Calculated properties

Calculations on one Ca atom on free-standing monolayer 1H-MoS2 with O in place of both S atoms of one column (at the transition state for passing through) with r2SCAN+rVV10 yield a distance of closest approach between Ca and S atoms of 2.95 Å and a sheet distortion energy (E_dist) of 7.08 eV.